amorphous HfO2 with 6.7 OH per nm², reaction O-[C4H12NSi]* + Ru(EtCp)2 → O-Ru(EtCp)* + [C4H12NSi]EtCp (Ru(EtCp)2 = bis(ethylcyclopentadienyl)ruthenium) at a full inhibitor layer of bis(dimethylamino)dimethylsilane (bound by SiMe2(NMe2)2 + H* → SiC4H12N* + C2H7N; 1.7 per nm²), 1.19 nm² cell, gas at 10 Pa
functional: transition-state theory on ωB97M-V//r2SCAN+rVV10
remark: not checked against measurements; from a constrained structure, not a true saddle; one patch of a glass that a learned potential made; the final products' energy is unknown; with estimated vibrations
log10 of the net turnover frequency in s⁻¹ at 150 °C, neglecting competing reactions: -57.8
log10 of the net turnover frequency in s⁻¹ at 250 °C, neglecting competing reactions: -47.1
log10 of the net turnover frequency in s⁻¹ at 350 °C, neglecting competing reactions: -39.8

FE o-phase HfO2 (Pca2_1) containing clusters of adjacent substitutional Al atoms (12.5% of cations) and compensating O vacancies (3.12% of O sites), uniform switching with interconversion of polar and spacer layers, Hf28Al4O62 supercell, no external stress
functional: r²SCAN
remark: not checked against measurements
polarisation switching barrier: 61.3 meV per formula unit
energy of the switched state relative to the initial state, with the dopant sites unchanged: 37.5 meV per formula unit
half of the polarisation reversal 2P_s along the c-axis: 41.4 μC/cm2